## rhombohedral ordered MgTe0.5Se0.5 (R3m), Na_i defect
r2SCAN+rVV10 results
remark: may include the filling of a band
binding energy for single-Na insertion: -1.00 eV
voltage for inserting one sodium atom: -1.00 V

## orthorhombic MgSiN2 (Pna21), interstitial Na
r2SCAN meta-GGA results
remark: may include the filling of a band
binding energy for single-Na insertion: -6.49 eV
voltage for inserting one sodium atom: -6.49 V

## tetragonal NbSiO4 (I41/amd), Na_i defect
r2SCAN meta-GGA results
binding energy for single-Na insertion: -2.01 eV
voltage for inserting one sodium atom: -2.01 V
ΔV on adding one Na atom: 12.4 Å³
change in total magnetic moment of the cell on adding one Na atom: 1 Bohr magnetons